First-principles data

P6Si5Sn in Cm by HSE06 (remark: doubtful: it includes the strain energy of another functional's geometry) => formation energy referenced to the R3m phases of SnP and SiP 23.38 meV/atom